Calculated properties

At the transition-state theory on HSE06-D3(BJ)//r²SCAN+rVV10 level, CF3COOH adsorbed on amorphous HfO2 with 6.7 OH per nm² (1.19 nm² cell, gas at 10 Pa) (remark: not checked against measurements; one patch of a glass that a learned potential made) shows a base-10 logarithm of the equilibrium fractional coverage of the intact adsorbate at 250 °C, without reactions of -3.9.

According to transition-state theory on r²SCAN+rVV10, tricarbonyl(cycloheptatriene)molybdenum adsorbed on a full inhibitor layer of (dimethylamino)trimethylsilane (bound by SiMe3(NMe2) → SiC5H14N* + ½ H2; 2.0 per nm²) on clean (110) surface of tungsten (supercell area 1.48 nm², p_gas = 10 Pa) (remark: not checked against measurements; with estimated vibrations) has a base-10 logarithm of the equilibrium fractional coverage of the intact adsorbate at 250 °C, without reactions of -8.7.